Formula  Case  Theory  Remark  Result
Pca2_1 ZrO₂:Mg with 3.12% Mg on the cation sublattice and 1.56% compensating plus 3.12% uncompensated V_O on the O sublattice  stress-free, one quasi-random Zr31MgO61 cell, uniform polarization reversal through the tetragonal structure  DFT (r2SCAN)  the same calculation in r2SCAN+rVV10 missed its lab check; real films switch at far lower fields  intrinsic coercive field from the path's steepest slope (forward) 6.6 MV/cm; intrinsic coercive field from the path's steepest slope (backward) 6.9 MV/cm
an O dangling bond (backed by one Ge) with added H near the interface of GeO2 on Ge(001)  5.0 Å into the amorphous GeO2 from interface 2  DFT (r2SCAN)  one site in one model; a lower structure may be missing; not checked against measurements  binding energy (positive if bound) relative to interstitial H 5.0 Å into the amorphous GeO2 (Fermi level at the VBM of Ge) 2.79 eV; binding energy (positive if bound) relative to interstitial H 5.0 Å into the amorphous GeO2 (Fermi level at mid-gap of Ge) 2.79 eV; binding energy (positive if bound) relative to interstitial H 5.0 Å into the amorphous GeO2 (Fermi level at the CBM of Ge) 2.74 eV